{"compound": "amorphous In-Zn oxide (In:Zn = 1:1)", "system": "In atom (bonded to 5 O and 1 H; to 6 O without the defect; 1.97 Å from the defect) at an O vacancy holding one H (charge +1; as H on metal; the missing O was bonded to 1 In and 3 Zn; nearest metals Zn at 1.7 Å, In at 2.2 Å, Zn at 2.4 Å, Zn at 2.5 Å and In at 3.3 Å)", "method": "r2SCAN meta-GGA", "remark": "not checked against measurements; a learned potential made the glass; without the cell's charged background, about 0.2 eV higher per unit of positive charge; with the core hole its sign may differ", "In 1s binding energy shift without final-state effects, relative to the In average in the defect-free film [eV]": 0.29, "initial-state In 1s core-level binding energy shift relative to the same atom in the defect-free structure [eV]": 0.24}
{"compound": "amorphous InGaZnO4", "system": "In atom (bonded to 6 O; 3.97 Å from the defect) at an O vacancy holding one H (charge -1; as H on metal; the missing O was bonded to 2 Ga and 1 Zn; nearest metals Ga at 1.9 Å, Zn at 2.5 Å, Ga at 2.9 Å, Ga at 3.1 Å and In at 3.6 Å)", "method": "r2SCAN meta-GGA", "remark": "not checked against measurements; a learned potential made the glass; metals trap two of the electrons, and in HSE06 such forms are almost never as stable as charge +1; includes a lasting rearrangement of the glass; without the cell's charged background, about 0.2 eV higher per unit of positive charge; with the core hole its sign may differ", "In 1s binding energy shift without final-state effects, relative to the In average in the defect-free film [eV]": -0.43, "initial-state In 1s core-level binding energy shift relative to the same atom in the defect-free structure [eV]": 0.05}
{"compound": "amorphous In-Ga mixed oxide with a molar In-to-Ga ratio of 3:1", "system": "In atom (bonded to 5 O; 3.50 Å from the defect) at an O vacancy holding one H (charge +1; as H on metal; the missing O was bonded to 1 In and 2 Ga; nearest metals Ga at 2.1 Å, In at 2.3 Å, Ga at 2.7 Å, Ga at 3.3 Å and In at 3.5 Å)", "method": "r2SCAN meta-GGA", "remark": "not checked against measurements; a learned potential made the glass; without the cell's charged background, about 0.2 eV higher per unit of positive charge; with the core hole its sign may differ", "In 1s binding energy shift without final-state effects, relative to the In average in the defect-free film [eV]": 0.01, "initial-state In 1s core-level binding energy shift relative to the same atom in the defect-free structure [eV]": 0.03}
{"compound": "amorphous InGaZnO_x (In/Ga/Zn molar ratio 1/3/6)", "system": "In atom (bonded to 5 O; 3.33 Å from the defect) (the lower in shift of 2 such) at an O vacancy holding one H (charge -1; as H on metal; the missing O was bonded to 2 In, 1 Ga and 1 Zn; nearest metals In at 2.0 Å, Zn at 2.0 Å, Ga at 2.5 Å, In at 2.6 Å and Zn at 3.1 Å)", "method": "r2SCAN meta-GGA", "remark": "not checked against measurements; a learned potential made the glass; the structure isn't a minimum in HSE06; metals trap two of the electrons, and in HSE06 such forms are almost never as stable as charge +1; includes a lasting rearrangement of the glass; without the cell's charged background, about 0.2 eV higher per unit of positive charge; with the core hole its sign may differ", "In 1s binding energy shift without final-state effects, relative to the In average in the defect-free film [eV]": -0.36, "initial-state In 1s core-level binding energy shift relative to the same atom in the defect-free structure [eV]": -0.31}
{"compound": "amorphous InGaZnO_x (In/Ga/Zn molar ratio 4/1/1)", "system": "In atom (bonded to 6 O; 2.95 Å from the defect) at interstitial H (charge -1; as H on metal; nearest metals In at 1.9 Å, In at 2.1 Å, In at 2.9 Å, In at 3.0 Å and Zn at 3.4 Å)", "method": "r2SCAN meta-GGA", "remark": "not checked against measurements; a learned potential made the glass; usually not the lowest form at this charge; without the cell's charged background, about 0.2 eV higher per unit of positive charge; with the core hole its sign may differ", "In 1s binding energy shift without final-state effects, relative to the In average in the defect-free film [eV]": 0.14, "initial-state In 1s core-level binding energy shift relative to the same atom in the defect-free structure [eV]": -0.01}
{"compound": "amorphous In-Zn oxide (In:Zn = 5:1)", "system": "In atom (bonded to 4 O; to 5 O without the defect; 3.55 Å from the defect) at interstitial H (charge -1; as a hydroxyl; nearest metals Zn at 2.4 Å, Zn at 2.5 Å, In at 2.7 Å, In at 2.7 Å and In at 3.5 Å)", "method": "r2SCAN meta-GGA", "remark": "not checked against measurements; a learned potential made the glass; it may ionize in a larger cell; metals trap two of the electrons, and in HSE06 such forms are almost never as stable as charge +1; includes a lasting rearrangement of the glass; without the cell's charged background, about 0.2 eV higher per unit of positive charge; with the core hole its sign may differ", "In 1s binding energy shift without final-state effects, relative to the In average in the defect-free film [eV]": -0.20, "initial-state In 1s core-level binding energy shift relative to the same atom in the defect-free structure [eV]": 0.32}
{"compound": "amorphous InGaZnO_x (In/Ga/Zn molar ratio 3/2/1)", "system": "In atom (with a share of the trapped electrons; neighbours O at 2.03, 2.22, 2.24 and 2.27 Å; nearest metal Ga at 2.69 Å; 1.77 Å from the defect) at an O vacancy (charge 0; the missing O was bonded to 3 In and 1 Ga; nearest metals Ga at 1.4 Å, In at 1.8 Å, In at 2.3 Å, In at 2.9 Å and Ga at 3.7 Å)", "method": "r2SCAN meta-GGA", "remark": "not checked against measurements; a learned potential made the glass; the structure isn't a minimum in HSE06; with the core hole its sign may differ", "In 1s binding energy shift without final-state effects, relative to the In average in the defect-free film [eV]": 0.26, "initial-state In 1s core-level binding energy shift relative to the same atom in the defect-free structure [eV]": 0.24}
{"compound": "amorphous InGaZnO_x (In/Ga/Zn molar ratio 1/2/1)", "system": "In atom (bonded to 6 O; 3.81 Å from the defect) at an O vacancy holding one H (charge +1; as H on metal; the missing O was bonded to 1 In, 2 Ga and 1 Zn; nearest metals Ga at 1.8 Å, In at 2.0 Å, Ga at 2.5 Å, Zn at 2.6 Å and Ga at 3.7 Å)", "method": "r2SCAN meta-GGA", "remark": "not checked against measurements; a learned potential made the glass; without the cell's charged background, about 0.2 eV higher per unit of positive charge; with the core hole its sign may differ", "In 1s binding energy shift without final-state effects, relative to the In average in the defect-free film [eV]": -0.34, "initial-state In 1s core-level binding energy shift relative to the same atom in the defect-free structure [eV]": 0.06}
{"compound": "amorphous InGaZnO_x (In/Ga/Zn molar ratio 1/1/2)", "system": "In atom (bonded to 6 O; 2.70 Å from the defect) at interstitial H (charge -1; as a hydroxyl; nearest metals Ga at 2.5 Å, In at 2.7 Å, Ga at 2.8 Å, In at 3.0 Å and Zn at 3.1 Å)", "method": "r2SCAN meta-GGA", "remark": "not checked against measurements; a learned potential made the glass; the structure isn't a minimum in HSE06; metals trap two of the electrons, and in HSE06 such forms are almost never as stable as charge +1; includes a lasting rearrangement of the glass; without the cell's charged background, about 0.2 eV higher per unit of positive charge; with the core hole its sign may differ", "In 1s binding energy shift without final-state effects, relative to the In average in the defect-free film [eV]": 0.09, "initial-state In 1s core-level binding energy shift relative to the same atom in the defect-free structure [eV]": 0.25}
{"compound": "amorphous In-Ga-Zn oxide (In:Ga:Zn = 2:2:1)", "system": "In atom (neighbours O at 2.09, 2.12, 2.13, 2.15, 2.24 and 2.32 Å; nearest metal Ga at 2.96 Å), defect-free, quenched sample 5", "method": "r2SCAN meta-GGA", "remark": "not checked against measurements; a learned potential made the glass", "In 1s binding energy shift without final-state effects, relative to the In average in the defect-free film [eV]": -0.48}
{"compound": "amorphous InGaZnO_x (In/Ga/Zn molar ratio 3/1/1)", "system": "In atom (bonded to 6 O; 2.60 Å from the defect) at interstitial H (charge +1; as a hydroxyl; nearest metals In at 2.6 Å, In at 2.6 Å, In at 3.0 Å, Ga at 3.2 Å and In at 3.8 Å)", "method": "r2SCAN meta-GGA", "remark": "not checked against measurements; a learned potential made the glass; without the cell's charged background, about 0.2 eV higher per unit of positive charge; with the core hole its sign may differ", "In 1s binding energy shift without final-state effects, relative to the In average in the defect-free film [eV]": 0.31, "initial-state In 1s core-level binding energy shift relative to the same atom in the defect-free structure [eV]": 0.28}
{"compound": "amorphous In-Ga mixed oxide with a molar In-to-Ga ratio of 1:1", "system": "In atom (bonded to 6 O; 3.35 Å from the defect) at interstitial H (charge -1; as H on metal; nearest metals In at 1.8 Å, Ga at 2.1 Å, In at 2.3 Å, Ga at 3.3 Å and In at 3.4 Å)", "method": "r2SCAN meta-GGA", "remark": "not checked against measurements; a learned potential made the glass; usually not the lowest form at this charge; without the cell's charged background, about 0.2 eV higher per unit of positive charge; with the core hole its sign may differ", "In 1s binding energy shift without final-state effects, relative to the In average in the defect-free film [eV]": -0.45, "initial-state In 1s core-level binding energy shift relative to the same atom in the defect-free structure [eV]": -0.02}
{"compound": "amorphous InGaZnO_x (In/Ga/Zn molar ratio 2/1/1)", "system": "In atom (bonded to 5 O; 3.95 Å from the defect) at interstitial H (charge -1; as H on metal; nearest metals Zn at 1.6 Å, In at 2.0 Å, In at 2.4 Å, Zn at 2.8 Å and Ga at 3.7 Å)", "method": "r2SCAN meta-GGA", "remark": "not checked against measurements; a learned potential made the glass; usually not the lowest form at this charge; includes a lasting rearrangement of the glass; without the cell's charged background, about 0.2 eV higher per unit of positive charge; with the core hole its sign may differ", "In 1s binding energy shift without final-state effects, relative to the In average in the defect-free film [eV]": -0.10, "initial-state In 1s core-level binding energy shift relative to the same atom in the defect-free structure [eV]": 0.00}
{"compound": "amorphous InGaZnO_x (In/Ga/Zn molar ratio 10/1/1)", "system": "In atom (bonded to 5 O; to 6 O without the defect; 2.34 Å from the defect) at an O vacancy holding two H (charge +2; as one H on metal and a hydroxyl; the missing O was bonded to 4 In; nearest metals In at 2.1 Å, In at 2.2 Å, In at 2.3 Å, In at 2.3 Å and In at 3.4 Å)", "method": "r2SCAN meta-GGA", "remark": "not checked against measurements; a learned potential made the glass; without the cell's charged background, about 0.2 eV higher per unit of positive charge; with the core hole its sign may differ", "In 1s binding energy shift without final-state effects, relative to the In average in the defect-free film [eV]": 0.30, "initial-state In 1s core-level binding energy shift relative to the same atom in the defect-free structure [eV]": 0.37}
{"compound": "amorphous InGaZnO_x (In/Ga/Zn molar ratio 4/2/3)", "system": "In atom (bonded to 5 O; to 6 O without the defect; 2.51 Å from the defect) at an O vacancy holding one H (charge +1; as H on metal; the missing O was bonded to 3 In; nearest metals In at 2.0 Å, In at 2.5 Å, Zn at 2.8 Å, In at 2.9 Å and In at 3.3 Å)", "method": "r2SCAN meta-GGA", "remark": "not checked against measurements; a learned potential made the glass; without the cell's charged background, about 0.2 eV higher per unit of positive charge; with the core hole its sign may differ", "In 1s binding energy shift without final-state effects, relative to the In average in the defect-free film [eV]": 0.16, "initial-state In 1s core-level binding energy shift relative to the same atom in the defect-free structure [eV]": 0.06}
{"compound": "amorphous In2O3", "system": "In atom (bonded to 6 O; 3.38 Å from the defect) at an O vacancy holding two H (charge +2; as one H on metal and a hydroxyl; the missing O was bonded to 4 In; nearest metals In at 2.0 Å, In at 2.1 Å, In at 2.7 Å, In at 2.8 Å and In at 3.8 Å)", "method": "r2SCAN meta-GGA", "remark": "not checked against measurements; a learned potential made the glass; without the cell's charged background, about 0.2 eV higher per unit of positive charge; with the core hole its sign may differ", "In 1s binding energy shift without final-state effects, relative to the In average in the defect-free film [eV]": -0.06, "initial-state In 1s core-level binding energy shift relative to the same atom in the defect-free structure [eV]": -0.08}